Calculated properties

1. PbFeO4 (space group P2/c): r2SCAN+U heat of formation -1.12 eV atom⁻¹